First-principles data

BaSrCo2Rh4In8 [P2/m] was studied in r2SCAN, where its calculated band-gap energy equals 0.00 eV.

Within HSE06, CN [P-6m2] is found to have a calculated band-gap energy of 0.00 eV.